First-principles data

With DFT (r2SCAN), we obtain for SrMg$_9$Au$_2$ [#141] an optical dielectric constant (real part, 633 nm) of -18 and an Im(ε) at 633 nm of 15.
With DFT (r2SCAN), we obtain for Sr2Mg3AlSn4 [P-4m2] an optical dielectric constant (real part, 633 nm) of 12 and an Im(ε) at 633 nm of 20.
Calculations on Y4HfN5 [I4] with DFT (r2SCAN) yield an optical dielectric constant (real part, 633 nm) of 2.4 and an Im(ε) at 633 nm of 0.38.
With DFT (r2SCAN), we obtain for Ca$_2$AgGe [#225] an optical dielectric constant (real part, 633 nm) of -0.70 and an Im(ε) at 633 nm of 20.
With DFT (r2SCAN), we obtain for SrZrPt$_2$ [#123] an optical dielectric constant (real part, 633 nm) of 1.4 and an Im(ε) at 633 nm of 13.
Calculations on CaMgSb2 [Pnma] with r2SCAN+rVV10 yield an optical dielectric constant (real part, 633 nm) of 6.7 and an Im(ε) at 633 nm of 8.5.
Calculations on ZrFeCo [#74] with DFT (r2SCAN) yield an optical dielectric constant (real part, 633 nm) of 0.85 and an Im(ε) at 633 nm of 28.
With DFT (r2SCAN), we obtain for Ca5AuGa2 [I4/mcm] an optical dielectric constant (real part, 633 nm) of -5.4 and an Im(ε) at 633 nm of 14.
With DFT (r2SCAN), we obtain for CaCu5 [R32] an optical dielectric constant (real part, 633 nm) of -6.0 and an Im(ε) at 633 nm of 9.8.
Calculations on Ca$_3$Cu$_2$Si$_4$ [#12] with DFT (r2SCAN) yield an optical dielectric constant (real part, 633 nm) of 6.1 and an Im(ε) at 633 nm of 12.
With DFT (r2SCAN), we obtain for Pd$_3$Se [#63] an optical dielectric constant (real part, 633 nm) of -4.9 and an Im(ε) at 633 nm of 14.
With DFT (r2SCAN), we obtain for Cu2Au5Al [Pbam] an optical dielectric constant (real part, 633 nm) of -12 and an Im(ε) at 633 nm of 6.8.